r2SCAN gives BiMnS2Cl (space group Pnma) a m<sub>e</sub>* of 0.59 m₀.
r2SCAN gives InCo<sub>2</sub>Ta<sub>2</sub>Sb (space group I-42d, No. 122) a m<sub>e</sub>* of 1.20 m₀.
r2SCAN gives K3(B12H12)I (space group R-3m) a m<sub>e</sub>* of 0.44 m₀.
r2SCAN+U gives IrSnCrO<sub>6</sub> (space group P4<sub>2</sub>nm, No. 102) a m<sub>e</sub>* of 1.40 m₀.
r2SCAN predicts that RbTaAs<sub>2</sub>O<sub>8</sub> (space group C2/m, No. 12) has a m<sub>e</sub>* of 1.10 m₀.
r2SCAN predicts that NbCrLi<sub>4</sub>Te<sub>2</sub>O<sub>12</sub> (space group P1, No. 1) has a m<sub>e</sub>* of 0.96 m₀.
r2SCAN predicts that TaGaPbO<sub>5</sub> (space group C2/c, No. 15) has a m<sub>e</sub>* of 1.20 m₀.
r2SCAN+U gives V<sub>2</sub>O<sub>3</sub>F<sub>3</sub> (space group C2, No. 5) a m<sub>e</sub>* of 3.30 m₀.